{"compound": "aminated m-HfO2(001) with 3.8 bridging NH2/nm² and 3.8 bridging OH/nm²", "system": "reaction O-H* + Ru(EtCp)2 → O-Ru(EtCp)* + EtCpH (Ru(EtCp)2 = bis(ethylcyclopentadienyl)ruthenium), surface cell area 1.06 nm²", "method": "HSE06-D3(BJ)//r²SCAN+rVV10", "remark": "not checked against measurements; the slab has a lower form", "energy change of reaction from isolated reactants to adsorbed products [eV]": 0.61, "reaction energy including product desorption, relative to the separated reactants [eV]": 1.44, "desorption energy of the gaseous by-product [eV]": 0.83}
{"compound": "bare ruthenium(0001)", "system": "reaction CCTBA → C12H9Co2O6* + H* (by C-H scission; CCTBA = dicobalt hexacarbonyl tert-butylacetylene) at a full inhibitor layer of (dimethylamino)trimethylsilane (bound by SiMe3(NMe2) → SiC5H14N* + ½ H2; 1.9 per nm²), less one molecule per cell,, surface cell area 1.57 nm²", "method": "rev-vdW-DF2//r²SCAN+rVV10", "remark": "not checked against measurements", "energy change of reaction from isolated reactants to adsorbed products [eV]": -7.11}
{"compound": "TiN (100), bare", "system": "reaction [C7H8N]* + MoCl5 → Cl* + [C7H8N]MoCl4* at a full inhibitor layer of p-toluidine (bound by toluidine → C7H8N* + ½ H2; 5.6 per nm²), less one molecule per cell,, surface cell area 1.78 nm²", "method": "optB88-vdW//r²SCAN+rVV10", "remark": "not checked against measurements", "reaction energy including product desorption, relative to the separated reactants [eV]": 0.90}
{"compound": "amorphous SiO2 with 4.1 OH per nm²", "system": "reaction O-H* + Ni(dmap)2 → O-Ni(dmap)* + Hdmap (Ni(dmap)2 = bis(1-dimethylamino-2-propoxo)nickel), 1.45 nm² cell", "method": "ωB97M-V//r²SCAN+rVV10", "remark": "not checked against measurements; one patch of a glass that a learned potential made; the slab has a lower form", "energy change of reaction from isolated reactants to adsorbed products [eV]": -2.07, "reaction energy including product desorption, relative to the separated reactants [eV]": -0.48, "desorption energy of the gaseous by-product [eV]": 1.59}
{"compound": "a-MoO3 with 4.1 OH/nm² (Mo native oxide model)", "system": "reaction Ru(EtCp)2 → C14H17Ru* + H* (by C-H scission; Ru(EtCp)2 = bis(ethylcyclopentadienyl)ruthenium) at a full inhibitor layer of aniline (bound by aniline + OH* → C6H6N* + H2O; 2.7 per nm²), surface cell area 1.46 nm²", "method": "rev-vdW-DF2//r²SCAN+rVV10", "remark": "not checked against measurements; one patch of a glass that a learned potential made", "energy change of reaction from isolated reactants to adsorbed products [eV]": -0.26}
{"compound": "bare copper(111)", "system": "reaction [C7H8N]* + Ru(EtCp)2 → EtCp* + [C7H8N]Ru(EtCp) (Ru(EtCp)2 = bis(ethylcyclopentadienyl)ruthenium) at a full inhibitor layer of p-toluidine (bound by toluidine → C7H8N* + ½ H2; 4.0 per nm²), surface cell area 1.48 nm²", "method": "optB88-vdW//r²SCAN+rVV10", "remark": "not checked against measurements; a surface atom is drawn up, over an unknown barrier", "reaction energy including product desorption, relative to the separated reactants [eV]": 4.04}
{"compound": "bare tungsten(110)", "system": "reaction MoO2(acac)2 → MoO(acac)2* + O* (MoO2(acac)2 = bis(acetylacetonato)dioxomolybdenum) at a full inhibitor layer of acetic acid (bound by AcOH → C2H3O2* + ½ H2; 7.4 per nm²), less one molecule per cell,, surface cell area 1.48 nm²", "method": "optB88-vdW//r²SCAN+rVV10", "remark": "not checked against measurements; the inhibitors move aside, over an unknown barrier", "energy change of reaction from isolated reactants to adsorbed products [eV]": -1.09}
{"compound": "bare molybdenum(110)", "system": "reaction MoCl5 → MoCl4* + Cl* at a full inhibitor layer of (dimethylamino)dimethyl(octyl)silane (bound by SiMe2(nOct)(NMe2) → SiC12H28N* + ½ H2; 2.6 per nm²), surface cell area 1.54 nm²", "method": "r²SCAN+rVV10", "remark": "not checked against measurements; a product has no bond to the surface, and might desorb", "energy change of reaction from isolated reactants to adsorbed products [eV]": -2.94}
{"compound": "H–Si(110) (every top-layer Si singly H-terminated)", "system": "reaction Si-H* + MoOCl4 → Si-Cl* + MoHOCl3, surface cell area 1.25 nm²", "method": "optB88-vdW//r²SCAN+rVV10", "remark": "not checked against measurements", "reaction energy including product desorption, relative to the separated reactants [eV]": -0.18}